First-principles data

CoPtNiSi3 [R3m, No. 160]
functional: PET-OMat-S (machine-learned potential)
C44: 47.84 GPa
Poisson's ratio (Voigt–Reuss–Hill average): 0.444
polycrystalline P-wave velocity: 4.649 km/s
vt (polycrystal): 1.482 km/s
elastic Debye temperature θD: 208.9 K